First-principles data

tetragonal HfO4Si (I41/amd), defect pair of H at an interstitial site and F substituting for O, charge +1, spin 1/2, about C1 symmetry, nucleus: F with 1 Si at 1.70 Å and 2 Hf at 2.28 to 2.60 Å, part of the defect, 2.01 Å from the atom with the most spin by PBEsol on HSE06 geometries (remark: this charge is never the stable one) -> atomic spin population (Voronoi partitioning) 0.063 electrons
N_O near the SiO2/Al0.25Ga0.75N polar-face interfaces, 1.2 Å deep in a-SiO2 on N-face Al0.25Ga0.75N (000-1), interface 2, 2 Si neighbours by HSE06 (remark: one site in one model; shallow levels aren't counted; includes a wider rearrangement of the stack) -> energetically favoured charge state with E_F at the top of the Al0.25Ga0.75N valence band 2 e, stable charge state for the Fermi level at the Al0.25Ga0.75N conduction band minimum -1 e
amorphous In-Zn-O with In:Zn = 5:1, O atom (bonded to 4 In at 2.19 to 2.44 Å), quenched sample no. 4, free of defects by HSE06 on r²SCAN geometries (remark: such values missed their lab check; a learned potential made the glass) -> ¹⁷O quadrupolar coupling constant C_Q 2.75 MHz
m-HfO2, defect pair of Li at an interstitial site and Ti substituting for Hf, energetically preferred configuration in each charge state by HSE06 (remark: the supercell may bias an open shell's anisotropy; not checked against measurements) -> P_min (q = 0), lowest principal value of the elastic dipole tensor P_ij (P > 0 for expansion) -4.3 eV, second-largest principal component of the elastic dipole tensor for charge state 0 (positive if the defect expands the lattice) -2.1 eV, largest principal value of the elastic dipole tensor in charge state 0 (positive for lattice expansion) 3.3 eV